formula & space group & functional & DOS near E$_F$ (about ±0.4 eV) [states/eV per atom] \\
\hline
Ge$_3$C$_2$S$_2$ & P3 & MS2 & 0.147 \\